First-principles data

When a C atom (bonded to 2 H, C and N; one of 2 alike) of intact adsorbed SiMe3(NEt2) on surface of dried amorphous SiO2, with exposed Si atoms under strain and 1.4 free OH per square nanometre (adsorbate coverage of 0.69 per nm²) is calculated with HSE06 ΔSCF on r2SCAN+rVV10 geometries (remark: not checked against measurements; one small patch, and a learned potential made the glass; the surface is metastable, as it has a lower form), the core-level C 1s binding-energy shift (relative to C bonded to 2 H, N and C in gaseous SiMe3(NEt2)) is 0.70 eV.